[DFT (r2SCAN)] tetragonal MoO2, +1.2% shear strain between [110] and [001]: net spin moment = 0.67 Bohr magnetons per atom
[hybrid DFT (HSE06)] Cu4WHf (space group F-43m, No. 216), on the lattice of HfWZn4: net spin moment = 0.64 Bohr magnetons per atom
[hybrid DFT (HSE06)] Co6Zn3Sn2Pb (space group Immm) (remark: doubtful: the cells may differ in a second way, such as a distortion that only some of them made, so their differences needn't come from the stated change): net spin moment = 0.84 Bohr magnetons per atom
[DFT (r2SCAN)] NiCo4 (space group I4/m, No. 87): net spin moment = 1.62 Bohr magnetons per atom